compound; case; theory; remark; result
MFM capacitor at V = 0 (film: Pca21 HfO₂ (001), both electrodes: TiN (111) with Ti termination); 8 cation planes thick, rock-salt TiN strained to fit the film, abrupt single-domain model, polarization counted from cubic fluorite, with 1/2 O removed and 1/2 F added for each outermost cation at its top interface, polarized toward the top interface; PBEsol with a finer k-mesh on r2SCAN+rVV10 geometries; "not checked against measurements; includes any change in the interface's reconstruction"; energy change from the stoichiometric interface (relative to O2 and F2 at 0 K, uncorrected) 0.59 eV per O replaced
MFM capacitor at 0 V (ferroelectric: Pca21 Hf₀.₅Zr₀.₅O₂ (111), both electrodes: Rh (111)); 6 cation planes thick, ordered alloy, fcc Rh strained to fit the film, abrupt single-domain model, polarization counted from cubic fluorite, with 1/2 O removed and 1/2 N added for each outermost cation at its top interface, polarized away from the top interface; LDA on r2SCAN+rVV10 geometries; "not checked against measurements; includes any change in the interface's reconstruction"; energy change from the stoichiometric interface (relative to O2 and N2 at 0 K, uncorrected) 2.26 eV per O replaced